Calculated properties

HSE06 predicts that Cu2CdGeS2Se2 (Fmm2) (remark: without LO-TO splitting) has an ω_max(Γ) of 359 cm^-1.